[HSE06] Cu2Pd7 (space group P-31m, no. 162), neutral copper monovacancy, supercell of 27 atoms: near-Fermi-level density of states (DOS, window half-width ≈ 0.4 eV) = 0.833 states/eV per atom